Calculated properties

CaNiIrGe<sub>2</sub> (space group I-4m2)
functional: DFT (r2SCAN)
zz component of the Ca electric-field-gradient tensor in its principal axis system: -1.42 ×10²¹ V/m²
EFG asymmetry parameter η at the Ca site: 0.00
Ca quadrupolar coupling magnitude: 1.40 MHz
max. NQR freq. (Ca): 0.301 MHz
zz component of the Ni electric-field-gradient tensor in its principal axis system: -2.53 ×10²¹ V/m²
EFG asymmetry parameter η at the Ni site: 0.00

Ag2MgCl5 (space group C2/m)
functional: r²SCAN+rVV10
zz component of the Ag electric-field-gradient tensor in its principal axis system: -4.48 ×10²¹ V/m²
EFG asymmetry parameter η at the Ag site: 0.57
zz component of the Mg electric-field-gradient tensor in its principal axis system: 0.69 ×10²¹ V/m²
EFG asymmetry parameter η at the Mg site: 0.69
Mg quadrupolar coupling magnitude: 3.30 MHz
max. NQR freq. (Mg): 0.919 MHz

KTl<sub>2</sub>In<sub>3</sub>F<sub>12</sub> (space group R-3m)
functional: DFT (r2SCAN)
zz component of the In electric-field-gradient tensor in its principal axis system: -10.7 ×10²¹ V/m²
EFG asymmetry parameter η at the In site: 0.17
In quadrupolar coupling magnitude: 200 MHz
max. NQR freq. (In): 33.3 MHz

Ti<sub>4</sub>CuSi<sub>4</sub> (space group C2/m)
functional: DFT (r2SCAN)
zz component of the Cu electric-field-gradient tensor in its principal axis system: -2.76 ×10²¹ V/m²
EFG asymmetry parameter η at the Cu site: 0.06
Cu quadrupolar coupling magnitude: 14.7 MHz
max. NQR freq. (Cu): 7.35 MHz

CuSbSe<sub>3</sub> (space group Cmc2<sub>1</sub>)
functional: r²SCAN+rVV10
zz component of the Cu electric-field-gradient tensor in its principal axis system: -1.20 ×10²¹ V/m²
EFG asymmetry parameter η at the Cu site: 0.58
Cu quadrupolar coupling magnitude: 6.37 MHz
max. NQR freq. (Cu): 3.36 MHz
zz component of the Sb electric-field-gradient tensor in its principal axis system: -6.57 ×10²¹ V/m²
EFG asymmetry parameter η at the Sb site: 0.54

Sc<sub>2</sub>NiSi (space group P2<sub>1</sub>/m)
functional: DFT (r2SCAN)
zz component of the Ni electric-field-gradient tensor in its principal axis system: 7.25 ×10²¹ V/m²
EFG asymmetry parameter η at the Ni site: 0.39
Ni quadrupolar coupling magnitude: 28.4 MHz
max. NQR freq. (Ni): 14.6 MHz
zz component of the Si electric-field-gradient tensor in its principal axis system: 2.29 ×10²¹ V/m²
EFG asymmetry parameter η at the Si site: 0.26

Rb4KNp3O12 (space group I4/mmm)
functional: r²SCAN+U
zz component of the Rb electric-field-gradient tensor in its principal axis system: 3.56 ×10²¹ V/m²
EFG asymmetry parameter η at the Rb site: 0.01
Rb quadrupolar coupling magnitude: 11.5 MHz
max. NQR freq. (Rb): 5.75 MHz
zz component of the K electric-field-gradient tensor in its principal axis system: 0.152 ×10²¹ V/m²
EFG asymmetry parameter η at the K site: 0.00

Mg<sub>3</sub>TeO<sub>6</sub> (magnesium orthotellurate) (space group P2<sub>1</sub>/c)
functional: DFT (r2SCAN)
zz component of the Te electric-field-gradient tensor in its principal axis system: -0.75 ×10²¹ V/m²
EFG asymmetry parameter η at the Te site: 1

KCaSbI<sub>6</sub> (space group P312)
functional: r²SCAN+rVV10
zz component of the K electric-field-gradient tensor in its principal axis system: -0.15 ×10²¹ V/m²
EFG asymmetry parameter η at the K site: 0.00
K quadrupolar coupling magnitude: 0.218 MHz
max. NQR freq. (K): 0.109 MHz
zz component of the Ca electric-field-gradient tensor in its principal axis system: 0.143 ×10²¹ V/m²
EFG asymmetry parameter η at the Ca site: 0.00

Nb<sub>4</sub>C<sub>2</sub>SbP (space group P-6m2)
functional: DFT (r2SCAN)
zz component of the P electric-field-gradient tensor in its principal axis system: -1.38 ×10²¹ V/m²
EFG asymmetry parameter η at the P site: 0.00

Zr4NiPd (space group Cmmm)
functional: DFT (r2SCAN)
zz component of the Ni electric-field-gradient tensor in its principal axis system: -1.92 ×10²¹ V/m²
EFG asymmetry parameter η at the Ni site: 0.06
Ni quadrupolar coupling magnitude: 7.53 MHz
max. NQR freq. (Ni): 3.77 MHz
zz component of the Pd electric-field-gradient tensor in its principal axis system: -5.12 ×10²¹ V/m²
EFG asymmetry parameter η at the Pd site: 0.02

Hf5Mn4Cu (space group P4/mmm)
functional: DFT (r2SCAN)
zz component of the Cu electric-field-gradient tensor in its principal axis system: -3.16 ×10²¹ V/m²
EFG asymmetry parameter η at the Cu site: 0.00
Cu quadrupolar coupling magnitude: 16.8 MHz
max. NQR freq. (Cu): 8.40 MHz

Cu<sub>3</sub>V(PO<sub>4</sub>)<sub>4</sub> (space group Pm)
functional: DFT (r2SCAN)
zz component of the V electric-field-gradient tensor in its principal axis system: 7.60 ×10²¹ V/m²
EFG asymmetry parameter η at the V site: 0.39
V quadrupolar coupling magnitude: 9.56 MHz
max. NQR freq. (V): 2.02 MHz

Ca<sub>2</sub>Rh<sub>4</sub>InSn<sub>3</sub> (space group P-4m2)
functional: DFT (r2SCAN)
zz component of the Ca electric-field-gradient tensor in its principal axis system: 0.77 ×10²¹ V/m²
EFG asymmetry parameter η at the Ca site: 0.07
Ca quadrupolar coupling magnitude: 0.762 MHz
max. NQR freq. (Ca): 0.163 MHz
zz component of the In electric-field-gradient tensor in its principal axis system: -1.83 ×10²¹ V/m²
EFG asymmetry parameter η at the In site: 0.00

Na<sub>3</sub>ScU<sub>2</sub>N<sub>6</sub> (space group C2/m)
functional: DFT (r2SCAN)
zz component of the Sc electric-field-gradient tensor in its principal axis system: 4.21 ×10²¹ V/m²
EFG asymmetry parameter η at the Sc site: 0.00
Sc quadrupolar coupling magnitude: 22.4 MHz
max. NQR freq. (Sc): 4.80 MHz
zz component of the U electric-field-gradient tensor in its principal axis system: 75.4 ×10²¹ V/m²
EFG asymmetry parameter η at the U site: 0.00

Ti<sub>3</sub>Fe<sub>4</sub>Ge<sub>2</sub>Si<sub>2</sub> (space group Immm)
functional: DFT (r2SCAN)
zz component of the Fe electric-field-gradient tensor in its principal axis system: -3.81 ×10²¹ V/m²
EFG asymmetry parameter η at the Fe site: 0.18
zz component of the Ge electric-field-gradient tensor in its principal axis system: 8.91 ×10²¹ V/m²
EFG asymmetry parameter η at the Ge site: 0.93
Ge quadrupolar coupling magnitude: 42.2 MHz
max. NQR freq. (Ge): 6.51 MHz

RbLiTlSe<sub>2</sub> (space group C2/m)
functional: r²SCAN+rVV10
zz component of the Rb electric-field-gradient tensor in its principal axis system: -2.74 ×10²¹ V/m²
EFG asymmetry parameter η at the Rb site: 0.62
Rb quadrupolar coupling magnitude: 8.83 MHz
max. NQR freq. (Rb): 4.69 MHz
zz component of the Li electric-field-gradient tensor in its principal axis system: 0.09 ×10²¹ V/m²
EFG asymmetry parameter η at the Li site: 0.58

Ra<sub>2</sub>La<sub>2</sub>Cu<sub>2</sub>Ti<sub>2</sub>O<sub>11</sub> (space group P4/mmm)
functional: r²SCAN+U
zz component of the Ti electric-field-gradient tensor in its principal axis system: -4.68 ×10²¹ V/m²
EFG asymmetry parameter η at the Ti site: 0.00
Ti quadrupolar coupling magnitude: 28.0 MHz
max. NQR freq. (Ti): 5.99 MHz

orthorhombic sodium manganese dioxide
functional: r²SCAN+U
zz component of the Na electric-field-gradient tensor in its principal axis system: 0.96 ×10²¹ V/m²
EFG asymmetry parameter η at the Na site: 0.91
Na quadrupolar coupling magnitude: 2.42 MHz
max. NQR freq. (Na): 1.37 MHz
zz component of the Mn electric-field-gradient tensor in its principal axis system: -2.87 ×10²¹ V/m²
EFG asymmetry parameter η at the Mn site: 0.69

Ti<sub>2</sub>Co<sub>5</sub>SiB<sub>2</sub> (space group P4/mbm)
functional: DFT (r2SCAN)
zz component of the Ti electric-field-gradient tensor in its principal axis system: 3.36 ×10²¹ V/m²
EFG asymmetry parameter η at the Ti site: 0.10
Ti quadrupolar coupling magnitude: 20.1 MHz
max. NQR freq. (Ti): 4.30 MHz
zz component of the Si electric-field-gradient tensor in its principal axis system: 2.18 ×10²¹ V/m²
EFG asymmetry parameter η at the Si site: 0.00

In2Ga2Al (space group P4/mbm)
functional: DFT (r2SCAN)
zz component of the In electric-field-gradient tensor in its principal axis system: 4.36 ×10²¹ V/m²
EFG asymmetry parameter η at the In site: 1
In quadrupolar coupling magnitude: 81.3 MHz
max. NQR freq. (In): 12.4 MHz
zz component of the Ga electric-field-gradient tensor in its principal axis system: 3.61 ×10²¹ V/m²
EFG asymmetry parameter η at the Ga site: 0.46

LaPdPtIn (space group P-6m2)
functional: DFT (r2SCAN)
zz component of the Pd electric-field-gradient tensor in its principal axis system: 1.82 ×10²¹ V/m²
EFG asymmetry parameter η at the Pd site: 0.00
Pd quadrupolar coupling magnitude: 29.1 MHz
max. NQR freq. (Pd): 8.74 MHz
zz component of the In electric-field-gradient tensor in its principal axis system: 18.6 ×10²¹ V/m²
EFG asymmetry parameter η at the In site: 0.00

ScAgZn (space group P6<sub>3</sub>/mmc)
functional: DFT (r2SCAN)
zz component of the Zn electric-field-gradient tensor in its principal axis system: 9.19 ×10²¹ V/m²
EFG asymmetry parameter η at the Zn site: 0.00
Zn quadrupolar coupling magnitude: 27.1 MHz
max. NQR freq. (Zn): 8.14 MHz

Nd<sub>7</sub>VO<sub>4</sub>Se<sub>8</sub> (space group Pbam)
functional: DFT (r2SCAN)
zz component of the V electric-field-gradient tensor in its principal axis system: 10.9 ×10²¹ V/m²
EFG asymmetry parameter η at the V site: 0.48
V quadrupolar coupling magnitude: 13.6 MHz
max. NQR freq. (V): 2.85 MHz

Rb2SrP2O6 (space group C2/m)
functional: DFT (r2SCAN)
zz component of the Rb electric-field-gradient tensor in its principal axis system: 3.55 ×10²¹ V/m²
EFG asymmetry parameter η at the Rb site: 0.12
Rb quadrupolar coupling magnitude: 11.5 MHz
max. NQR freq. (Rb): 5.74 MHz
zz component of the Sr electric-field-gradient tensor in its principal axis system: 1.58 ×10²¹ V/m²
EFG asymmetry parameter η at the Sr site: 0.72

K2Mn(SO4)2·2H2O (space group P-1)
functional: r²SCAN+U
zz component of the Mn electric-field-gradient tensor in its principal axis system: -1.70 ×10²¹ V/m²
EFG asymmetry parameter η at the Mn site: 0.87
Mn quadrupolar coupling magnitude: 13.6 MHz
max. NQR freq. (Mn): 3.67 MHz

Y<sub>2</sub>MgZr<sub>3</sub>N<sub>6</sub> (space group C2/m)
functional: DFT (r2SCAN)
zz component of the Y electric-field-gradient tensor in its principal axis system: -2.21 ×10²¹ V/m²
EFG asymmetry parameter η at the Y site: 0.30
zz component of the Mg electric-field-gradient tensor in its principal axis system: -0.24 ×10²¹ V/m²
EFG asymmetry parameter η at the Mg site: 0.26
Mg quadrupolar coupling magnitude: 1.17 MHz
max. NQR freq. (Mg): 0.345 MHz

Li2Cu2ZrSe4 (space group C2/m)
functional: DFT (r2SCAN)
zz component of the Li electric-field-gradient tensor in its principal axis system: 0.109 ×10²¹ V/m²
EFG asymmetry parameter η at the Li site: 0.07
Li quadrupolar coupling magnitude: 0.105 MHz
max. NQR freq. (Li): 0.053 MHz
zz component of the Cu electric-field-gradient tensor in its principal axis system: 1.06 ×10²¹ V/m²
EFG asymmetry parameter η at the Cu site: 0.16

KLiSr<sub>2</sub>Cl<sub>6</sub> (space group R3)
functional: r²SCAN+rVV10
zz component of the K electric-field-gradient tensor in its principal axis system: 1.01 ×10²¹ V/m²
EFG asymmetry parameter η at the K site: 0.00
K quadrupolar coupling magnitude: 1.48 MHz
max. NQR freq. (K): 0.738 MHz
zz component of the Li electric-field-gradient tensor in its principal axis system: 0.00 ×10²¹ V/m²

C<sub>14</sub>H<sub>7</sub>Cl<sub>2</sub>FN<sub>2</sub>O<sub>3</sub> (space group P-1)
functional: r²SCAN+rVV10
zz component of the F electric-field-gradient tensor in its principal axis system: 27.4 ×10²¹ V/m²
EFG asymmetry parameter η at the F site: 0.17

K<sub>2</sub>CaCr<sub>2</sub>O<sub>8</sub>·2H<sub>2</sub>O (space group P-1)
functional: DFT (r2SCAN)
zz component of the K electric-field-gradient tensor in its principal axis system: 1.08 ×10²¹ V/m²
EFG asymmetry parameter η at the K site: 0.72
K quadrupolar coupling magnitude: 1.58 MHz
max. NQR freq. (K): 0.856 MHz
zz component of the Ca electric-field-gradient tensor in its principal axis system: -1.35 ×10²¹ V/m²
EFG asymmetry parameter η at the Ca site: 0.49

orthorhombic neodymium cobaltate
functional: r²SCAN+U
zz component of the Co electric-field-gradient tensor in its principal axis system: -0.54 ×10²¹ V/m²
EFG asymmetry parameter η at the Co site: 0.40
Co quadrupolar coupling magnitude: 5.46 MHz
max. NQR freq. (Co): 1.15 MHz